{"compound": "Ga4N3P", "space_group": "I-42m", "method": "SCAN", "remark": "doubtful: it includes the strain energy of another functional's geometry", "ΔE_f [eV per atom]": -0.41}
{"compound": "AsIrTe", "space_group": "Pmn2_1", "method": "LAK", "remark": "doubtful: it includes the strain energy of another functional's geometry", "ΔE_f [eV per atom]": -0.46}
{"compound": "NbPd2Al3", "space_group": "P4/mmm", "method": "r2SCAN+SOC", "ΔE_f [eV per atom]": -0.72}
{"compound": "LaInS2", "space_group": "P63/mmc", "method": "DFT-PBEsol", "ΔE_f [eV per atom]": -1.41}
{"compound": "Ba2GaO4", "space_group": "I4/mmm", "method": "AM05", "ΔE_f [eV per atom]": -2.36}
{"compound": "Cs2Li4BiSb", "space_group": "Pmm2", "method": "DFT-r2SCAN", "ΔE_f [eV per atom]": -0.67}
{"compound": "MoS4V", "space_group": "Pm", "method": "HSE06+D3(BJ)", "ΔE_f [eV per atom]": -1.05}
{"compound": "CdInPS", "space_group": "R3m", "method": "PET-OMAD-S (machine-learned potential)", "ΔE_f [eV per atom]": -0.41}
{"compound": "NiCuGa2", "space_group": "I-4m2", "method": "SCAN+rVV10", "ΔE_f [eV per atom]": -0.21}
{"compound": "GeMg2O6Si", "space_group": "C2/m", "method": "LAK", "remark": "doubtful: it includes the strain energy of another functional's geometry", "ΔE_f [eV per atom]": -2.53}
{"compound": "CGe3Si2Sn2", "space_group": "Cm", "method": "DFT-r2SCAN", "ΔE_f [eV per atom]": 0.25}
{"compound": "CuMo2Nb", "space_group": "Ama2", "method": "DFT-HSE06", "ΔE_f [eV per atom]": 0.21}
{"compound": "Ru7Al", "space_group": "Fm-3m", "method": "PET-MAD-S 1.6 (machine-learned potential)", "ΔE_f [eV per atom]": 0.05}
{"compound": "Co6LiP4", "space_group": "P-6m2", "method": "PET-OMat-S (machine-learned potential)", "ΔE_f [eV per atom]": -0.66}
{"compound": "Al2NbNi", "space_group": "P4/mmm", "method": "DFT (LDA)", "ΔE_f [eV per atom]": -0.43}
{"compound": "Al3GaN3P", "space_group": "Amm2", "method": "DFT (LDA)", "remark": "doubtful: it includes the strain energy of another functional's geometry", "ΔE_f [eV per atom]": -1.13}
{"compound": "Ag5Cu2", "space_group": "C2/m", "method": "r2SCAN+rVV10", "ΔE_f [eV per atom]": 0.09}
{"compound": "Mg2Pb3S4Se", "space_group": "R3m", "method": "DFT-r2SCAN", "ΔE_f [eV per atom]": -0.90}
{"compound": "C7Si", "space_group": "R3m", "method": "mBEEF", "remark": "doubtful: it includes the strain energy of another functional's geometry", "ΔE_f [eV per atom]": 0.34}
{"compound": "CGe13", "space_group": "I-4m2", "method": "DFT (LDA)", "ΔE_f [eV per atom]": 0.20}
{"compound": "Li4SrSb2", "space_group": "R-3m", "method": "DFT-HSE06", "ΔE_f [eV per atom]": -0.89}
{"compound": "C3NbTa2", "space_group": "P4/nmm", "method": "DFT-PBEsol", "ΔE_f [eV per atom]": -0.66}
{"compound": "GePtSi", "space_group": "P4/nmm", "method": "SevenNet-0 (machine-learned potential)", "ΔE_f [eV per atom]": -0.43}
{"compound": "As2CaCu2Sr", "space_group": "P-3m1", "method": "DFT-HSE06", "ΔE_f [eV per atom]": -0.95}
{"compound": "Ge2S2TeZn", "space_group": "P3m1", "method": "DFT-r2SCAN", "remark": "doubtful: it relaxed to a cell whose proportions differ from the given one's by over 8%", "ΔE_f [eV per atom]": -0.27}
{"compound": "Mn2Fe4AlSn5", "space_group": "Immm", "method": "MACE-MPA-0 (machine-learned potential)", "ΔE_f [eV per atom]": -0.01}
{"compound": "TaNb2Al9", "space_group": "Fmmm", "method": "OFR2", "ΔE_f [eV per atom]": -0.42}
{"compound": "BaPt2Zn4", "space_group": "I4/mmm", "method": "DFT-PBEsol", "ΔE_f [eV per atom]": -0.38}
{"compound": "Al2HfN4Zn", "space_group": "I-42m", "method": "r2SCAN+SOC", "ΔE_f [eV per atom]": -1.30}
{"compound": "In5P2Sb3", "space_group": "I-4m2", "method": "optB86b-vdW", "remark": "doubtful: it includes the strain energy of another functional's geometry", "ΔE_f [eV per atom]": -0.07}
{"compound": "CaCoH6Na", "space_group": "F-43m", "method": "DFT (LDA)", "ΔE_f [eV per atom]": -0.58}
{"compound": "CuRhW2", "space_group": "I4/mmm", "method": "DFT-r2SCAN", "ΔE_f [eV per atom]": 0.19}